the aqueous cleavage of the Ge-Si bond of Ge(SiH3)(OH)2-SiH3 (a cluster model of SiGe) by OH⁻, 1 further explicit water, etchant at 1 mol/L, associative path by ωB97M-V/SMD//B3LYP-D4 (remark: this method missed its lab check; with so few waters the separated reactants lie too high, so the etchant seems too reactive) -> Eel(product complex) − Eel(separated reactants) -77.0 kJ/mol